Q: What does revTPSS give for the Nb-Ir-Cu compound NbIr2Cu (No. 139) (remark: doubtful: it includes the strain energy of another functional's geometry)?
A: The formation energy is -0.32 eV per atom.

Q: What does mBEEF give for hafnium indium nitride (Hf2InN) (No. 166) (remark: doubtful: it includes the strain energy of another functional's geometry)?
A: The energy relative to the P63/mmc structure is 40.15 meV/atom.

Task: estimate the HSE06 result for Sr2BiSb2 (Immm).
Answer: formation energy -0.86 eV per atom

Q: What does LDA give for InGa2AlSb4 (R3m)?
A: The formation energy is -0.14 eV per atom.

Q: What does HSE06 give for RbTlTeSe4 (No. 8) (constrained to the KTlTeSe4 lattice)?
A: The calculated smallest direct gap is 1.550 eV.

Task: estimate the PBEsol result for the La-V-Co-Ir compound LaV2CoIr (No. 63) (constrained to the LaTi2CoIr lattice) (remark: without LO-TO splitting).
Answer: highest zone-center phonon frequency 308 cm⁻¹

Task: estimate the SevenNet-0 (machine-learned potential) result for GeSn2 (No. 156) (+3% [0001] uniaxial strain).
Answer: volume 32.6 Å³ per atom

Task: estimate the SevenNet-l3i5 (machine-learned potential) result for EuLiSF (No. 129).
Answer: formation energy -2.45 eV per atom

Q: What does r2SCAN give for titanium carbide (Ti6C) (No. 65)?
A: The density is 4.557 g/cm³, the mean distance to the nearest neighbour is 2.196 Å, the lattice constant a is 4.447 Å, the lattice constant b is 8.360 Å, the lattice constant c is 5.865 Å and the mean distance from the C site to its 6 nearest neighbours is 2.103 Å.

Q: What does DD-r2SCANH give for LaSeCl (Pnma) (on the lattice of LaTeCl)?
A: The calculated band gap is 3.01 eV.

Task: estimate the PBEsol result for zirconium vanadium silicide (Zr2VSi2) (No. 127).
Answer: elastic constant C33 247.1 GPa, elastic constant C44 139.7 GPa, Poisson's ratio (Hill average) 0.224, longitudinal speed of sound in a polycrystal 7.231 km/s, transverse speed of sound in a polycrystal 4.313 km/s and elastic Debye temperature 557.7 K

Q: What does HSE06 give for beryllium mercury manganese telluride (BeHgMnTe3) (No. 44) (remark: not the ground state)?
A: The density is 6.016 g/cm³, the mean distance to the nearest neighbour is 2.636 Å, the lattice constant a is 4.315 Å, the lattice constant b is 4.346 Å, the lattice constant c is 19.06 Å and the mean distance from the Mn site to its 4 nearest neighbours is 2.745 Å.

Q: What does r2SCAN+D3(BJ)-ATM give for the Lu-Ti-Ga compound LuTi2Ga4 (No. 139) (+3.6% [001] uniaxial strain)?
A: The volume is 17.3 Å³ per atom.

Task: estimate the PBEsol result for Mg3ZnO4 (R-3m) (+1.6% uniaxial strain along [1-100], other dimensions held) (remark: without LO-TO splitting).
Answer: highest zone-center phonon frequency 637 cm⁻¹

Task: estimate the PET-OMAD-S (machine-learned potential) result for yttrium osmium silicide (YOs2Si2) (No. 139).
Answer: volume 16.4 Å³ per atom

Q: What does HSE06 give for Ba2Pt3Ga (Pmm2)?
A: The formation energy is -0.82 eV per atom.